First-principles data

A Mo atom (in ClMoO2; bonded to 2 O and Cl, and to Si of the surface) of the adsorbed product of the step Si-H* + MoO2Cl2 → Si-MoO2Cl* + HCl on hydrogen-passivated Si0.5Ge0.5(100)-2×1 surface (one H on each dimer atom) (surface concentration Γ = 0.82 nm⁻²) was studied in r2SCAN+rVV10 (remark: one random arrangement of the alloy; the product may have lower forms), where its shortest bond length Mo-O equals 1.68 Å, its longest bond length Mo-O equals 1.69 Å, its bond length Mo-Cl equals 2.27 Å, its bond length Mo-Si (to the surface) equals 2.54 Å and its height above the adsorbate-free surface's top heavy atom equals 2.0 Å.